compound & space group & case & functional & remark & result \\
\hline
Mn3Zn11 & Immm & under biaxial strain of -3% in the (001) plane & r²SCAN & doubtful & E_strain 17.38 meV/atom; average of the two in-plane principal stresses (tension taken as positive) -6.632 GPa \\
Ga4Al4Sb5As3 & P3m1 & ε_biax = -2.25% in the (11-20) plane, all other strains zero & PBEsol & - & E_strain 12.68 meV/atom; average of the two in-plane principal stresses (tension taken as positive) -3.489 GPa \\
Pb6CdSnSe8 & P2/m & -0.5% uniaxial strain along [100] & PET-OMAD-S (machine-learned potential) & - & E_strain 0.084 meV/atom; uniaxial stress (+ tensile, − compressive) -0.190 GPa \\
Pb2Ti4O9F2 & C2/m & under biaxial strain of -2% in the (010) plane & PET-OMat-S (machine-learned potential) & - & E_strain 5.405 meV/atom; average of the two in-plane principal stresses (tension taken as positive) -3.417 GPa \\
Ga3B3As4Sb2 & P3m1 & under biaxial strain of -2.4% in the (0001) plane & r²SCAN & - & E_strain 14.25 meV/atom \\
potassium manganese fluoride & I4/mcm & uniaxially strained by +1.5% along [001] & PET-OMat-S+D3(BJ) (machine-learned potential) & not the ground state & E_strain 0.915 meV/atom; uniaxial stress (+ tensile, − compressive) 1.277 GPa \\
CrSn2 & P6222 & +1.5% biaxial strain in the (0001) plane & SevenNet-0 (machine-learned potential) & - & E_strain 1.869 meV/atom; average of the two in-plane principal stresses (tension taken as positive) 0.858 GPa \\
In3Ga4P6As & Cm & under biaxial strain of -2.25% in the (100) plane & PET-MAD-S 1.6 (machine-learned potential) & - & E_strain 10.29 meV/atom; average of the two in-plane principal stresses (tension taken as positive) -3.301 GPa \\